DFT results

BaGaAlTe4 (space group P4/nbm); r2SCAN+rVV10; Pugh's ductility index (B/G) 1.69; longitudinal sound velocity 3.04 km/s; transverse sound velocity 1.75 km/s; mean sound speed 1.94 km/s; Debye temperature 177 K; minimal lattice thermal conductivity (k_min) 0.34 W/m-K
Na3Ni(CO3)(PO4) (space group P21/m); r2SCAN+U; Pugh's ductility index (B/G) 2.90; longitudinal sound velocity 5.86 km/s; transverse sound velocity 2.85 km/s; mean sound speed 3.20 km/s; Debye temperature 423 K; minimal lattice thermal conductivity (k_min) 1.3 W/m-K
La2Pt2Ag3 (space group C2/m, #12); r2SCAN meta-GGA (remark: metallic, and in good metals electrons carry most of the heat); Pugh's ductility index (B/G) 3.58; longitudinal sound velocity 3.43 km/s; transverse sound velocity 1.55 km/s; mean sound speed 1.75 km/s; Debye temperature 185 K; minimal lattice thermal conductivity (k_min) 0.46 W/m-K
Sc2PtCu (space group Fm-3m); r2SCAN meta-GGA (remark: metallic, and in good metals electrons carry most of the heat); Pugh's ductility index (B/G) 2.72; longitudinal sound velocity 4.71 km/s; transverse sound velocity 2.34 km/s; mean sound speed 2.62 km/s; Debye temperature 302 K; minimal lattice thermal conductivity (k_min) 0.78 W/m-K
BiInS3 (space group P21/m, #11); r2SCAN+rVV10; Pugh's ductility index (B/G) 1.84; longitudinal sound velocity 3.55 km/s; transverse sound velocity 1.99 km/s; mean sound speed 2.21 km/s; Debye temperature 226 K; minimal lattice thermal conductivity (k_min) 0.49 W/m-K
Nb3SeS3 (space group P63/m, #176); r2SCAN meta-GGA (remark: metallic, and in good metals electrons carry most of the heat); Pugh's ductility index (B/G) 1.73; longitudinal sound velocity 5.36 km/s; transverse sound velocity 3.06 km/s; mean sound speed 3.40 km/s; Debye temperature 370 K; minimal lattice thermal conductivity (k_min) 0.85 W/m-K
Gd3Si2O6Cl5 (space group C2/m); r2SCAN meta-GGA; Pugh's ductility index (B/G) 1.89; longitudinal sound velocity 4.72 km/s; transverse sound velocity 2.62 km/s; mean sound speed 2.92 km/s; Debye temperature 321 K; minimal lattice thermal conductivity (k_min) 0.75 W/m-K
YRh4Ga6 (space group P-6m2, #187); r2SCAN meta-GGA (remark: metallic, and in good metals electrons carry most of the heat); Pugh's ductility index (B/G) 4.21; longitudinal sound velocity 4.76 km/s; transverse sound velocity 2.02 km/s; mean sound speed 2.28 km/s; Debye temperature 269 K; minimal lattice thermal conductivity (k_min) 0.77 W/m-K
Ba3WO6 (space group P1, #1); r2SCAN meta-GGA; Pugh's ductility index (B/G) 2.54; longitudinal sound velocity 4.53 km/s; transverse sound velocity 2.30 km/s; mean sound speed 2.58 km/s; Debye temperature 303 K; minimal lattice thermal conductivity (k_min) 0.79 W/m-K
K2PdP2 (space group Cmcm); r2SCAN+rVV10; Pugh's ductility index (B/G) 1.89; longitudinal sound velocity 3.87 km/s; transverse sound velocity 2.16 km/s; mean sound speed 2.40 km/s; Debye temperature 242 K; minimal lattice thermal conductivity (k_min) 0.52 W/m-K
Li2Tl (space group Cmcm, #63); r2SCAN meta-GGA (remark: metallic, and in good metals electrons carry most of the heat); Pugh's ductility index (B/G) 1.53; longitudinal sound velocity 2.88 km/s; transverse sound velocity 1.70 km/s; mean sound speed 1.89 km/s; Debye temperature 211 K; minimal lattice thermal conductivity (k_min) 0.49 W/m-K
La3Ni2Ga2 (space group Pbcm, #57); r2SCAN meta-GGA (remark: metallic, and in good metals electrons carry most of the heat); Pugh's ductility index (B/G) 2.40; longitudinal sound velocity 3.78 km/s; transverse sound velocity 1.96 km/s; mean sound speed 2.19 km/s; Debye temperature 231 K; minimal lattice thermal conductivity (k_min) 0.54 W/m-K
Nb2Mn3Si (space group P63/mmc, #194); r2SCAN meta-GGA (remark: metallic, and in good metals electrons carry most of the heat); Pugh's ductility index (B/G) 1.60; longitudinal sound velocity 6.56 km/s; transverse sound velocity 3.83 km/s; mean sound speed 4.25 km/s; Debye temperature 529 K; minimal lattice thermal conductivity (k_min) 1.4 W/m-K
Y3RhPd (space group P-1, #2); r2SCAN meta-GGA (remark: metallic, and in good metals electrons carry most of the heat); Pugh's ductility index (B/G) 3.45; longitudinal sound velocity 4.11 km/s; transverse sound velocity 1.88 km/s; mean sound speed 2.12 km/s; Debye temperature 218 K; minimal lattice thermal conductivity (k_min) 0.53 W/m-K
K3BiS3 (space group P213); r2SCAN+rVV10; Pugh's ductility index (B/G) 1.69; longitudinal sound velocity 3.16 km/s; transverse sound velocity 1.82 km/s; mean sound speed 2.02 km/s; Debye temperature 195 K; minimal lattice thermal conductivity (k_min) 0.40 W/m-K
ordered PtSe0.25S0.75 (space group P-4m2, #115); r2SCAN meta-GGA; Pugh's ductility index (B/G) 4.22; longitudinal sound velocity 4.20 km/s; transverse sound velocity 1.78 km/s; mean sound speed 2.01 km/s; Debye temperature 223 K; minimal lattice thermal conductivity (k_min) 0.60 W/m-K